Simulation summary

rev-vdW-DF2 gives ordered Ta₂Se₀.₂₅S₀.₇₅ [I4mm, #107] (P = 3 GPa) a reflectance R at λ = 589 nm of 52.46 %, a RI at 589 nm of 3.034, an optical constant k at λ = 589 nm of 3.042, a RI at 193 nm of 1.933 and an optical constant k at λ = 193 nm of 2.637.
PBEsol predicts that the Ta-Nb-Ni compound TaNbNi [P4/nmm, #129] has a density of electronic states g(E) within roughly 0.2 eV on either side of the Fermi level of 0.854 states/eV per atom, an isotropic shear modulus μ (Hill approximation) of 67.86 GPa, a VRH-averaged elastic modulus E of 183.7 GPa, a stiffness matrix element C11 of 282.5 GPa, a stiffness matrix element C12 of 185.4 GPa and a stiffness matrix element C13 of 154.5 GPa.
SevenNet-l3i5 (machine-learned potential) gives the Ba-Rh-Ir-Sn compound BaRhIrSn₂ [P4/nmm, #129] a formation energy of -0.52 eV per atom.
MACE-MPA-0 (machine-learned potential) gives Au2InSn [R3m] an isotropic shear modulus μ (Hill approximation) of 7.14 GPa, a VRH-averaged elastic modulus E of 20.49 GPa, a relative total energy (Pmmn phase taken as zero) of 63.12 meV per atom, a ν_VRH of 0.436, a longitudinal wave speed c_L in a polycrystal of 2.398 km/s and a polycrystalline shear wave velocity of 0.810 km/s.
r²SCAN predicts that the Ni-Cu-Zn compound Ni₃Cu₂Zn₃ [Immm, #71] (under biaxial strain of +3% in the (001) plane) has a volume of 12.1 Å^3/atom.
PET-OMat-S (machine-learned potential) predicts that Co2AgCu3 [P4/mmm] has a lowest zone-center optical phonon frequency (negative if imaginary) of 73.18 cm-1.
HSE06 predicts that D8m W₅Si₃ (P = 12 GPa) has a calculated energy band gap of 0.00 eV. When W5Si3 (I4/mcm) at ambient pressure is measured, the band gap is 0 eV (a metal, no gap).
rev-vdW-DF2 gives In₃TiSn₂N₂ (indium titanium tin nitride) [P3m1, #156] (remark: doubtful: it includes the strain energy of another functional's geometry) a formation energy of -0.17 eV per atom.
revPBE0 gives ordered Cd₀.₃Hg₀.₁Zn₀.₆S [Pm, #6] a calculated direct band gap of 2.954 eV.
PBEsol gives ordered Ba₀.₂₅Sr₀.₇₅ZrO₃ [P4̄2m, #111] (under biaxial strain of +0.5% in the (001) plane) a conduction-band effective mass of 0.67 m₀.
N12-SX gives Bi₂PbTe₂Se₂ [P2/m, #10] (-1.5% uniaxial deformation along [100]) a calculated direct band gap of 0.803 eV.
r²SCAN predicts that Li₇TaO₆ (lithium tantalum oxide) [R3, #146] has a harmonic average of the effective mass of holes over crystal directions of 1.203 m₀.